Calculated properties

* V2MoSe6 in P1, P1 order: r2SCAN+D3(BJ) atomic volume 20.4 Å3/atom
* Sn3Rh2La9 in P-3m1: PET-OMat-S (machine-learned potential) atomic volume 32.8 Å3/atom
* In7CdBa2 in P-4m2: r²SCAN atomic volume 29.9 Å3/atom
* RuCsO3 in R-3m: r²SCAN atomic volume 17.1 Å3/atom
* Al5Ni2RuCo2 in P4mm: GGA-PBEsol atomic volume 11.9 Å3/atom
* ZnCoMnMo in F-43m: GGA-PBEsol atomic volume 12.1 Å3/atom
* Pt7LuCa2P3 in I-4m2: GGA-PBEsol atomic volume 17.0 Å3/atom
* SnGaYSi in P4/mmm, +1% biaxial strain in the (110) plane: GGA-PBEsol atomic volume 20.7 Å3/atom
* Al3B4N7 in R3m: PET-MAD-S 1.6 (machine-learned potential) atomic volume 7.8 Å3/atom
* PbKGeO3F in P-6m2: HSE atomic volume 19.8 Å3/atom
* Cr3W3C2N4 in P3m1: MS-B86bl atomic volume 9.7 Å3/atom
* Ti2N2O in P-3m1: MACE-MPA-0 (machine-learned potential) atomic volume 10.2 Å3/atom
* chalcopyrite CdSiAs2 in I-42d: MS1 atomic volume 24.1 Å3/atom
* PtSnNbSe6 in R3: optB88-vdW atomic volume 25.4 Å3/atom
* Zr4HfCN4 in R3m: r²SCAN atomic volume 12.2 Å3/atom
* ScLuCs2Se4 in R-3m: r²SCAN atomic volume 30.3 Å3/atom